DFT results

[r2SCAN+rVV10] ZnO(0001) (wurtzite, hydroxylated, 5.6 bridging OH/nm²), surface Zn atom (bonded to 4 O; 1.3 Å below the adsorbate-free surface's top heavy atom; one of 2 alike) beside the adsorbed product of the step OH* + H2S → SH* + H2O, coverage 0.92 per nm² (remark: the slab has an unscreened polarization field; the product may have lower forms): min. Zn-O bond distance = 1.96 angstrom, maximum bond distance r_max(Zn–O) = 2.08 angstrom